Computed values

Task: estimate the RPBE at r²SCAN's lattice result for the H_i–F_i pair in IGZO (space group P2/m) (Ga and Zn ordered in rows, charge 0, C1 symmetry, local vibrational mode: the highest of 6, mainly a stretch of O-H).
Answer: harmonic frequency calculated in the 84-atom host supercell with one k-point 3474 cm-1

Q: What does rev-vdW-DF2 give for the band of the bend of SiH bonded to two Cl and Si (the lower in wavenumber of 2 such; one mode per cell) at the reacting site after the step SiHCl3(g) → SiHCl2* + Cl* (at two bonded surface atoms (bare Si and bare Si)) on otherwise H-covered Si(110) (1.3 nm² cell) (remark: the product may have lower forms)?
A: The harmonic normal-mode frequency is 722 cm-1.

Q: What does r²SCAN+rVV10 give for the band of the N-H stretch of weakly hydrogen-bonded NH bonded to three Al (one mode per cell) at the reacting site after the step N-H* + SiMe3(NMe2) → N-SiMe3* + HNMe2 on AlN(10-10) fully covered with Al–NH2 and N–H groups (one adsorbate per top-layer Al or N) (in-plane cell area of 0.9 nm²) (remark: the product may have lower forms)?
A: The harmonic normal-mode frequency is 3382 cm-1 and the harmonic frequency with H replaced by D is 2468 cm-1.

Task: estimate the RPBE at r²SCAN's lattice result for a B_Si center in sinoite (disilicon dinitride oxide) (charge -1, C1 symmetry, local vibrational mode: the 2nd highest of 3, mostly of atoms other than the defect's B, in a phonon gap) (remark: its lab check passed, but had no case like this).
Answer: mode frequency (harmonic) 836 cm-1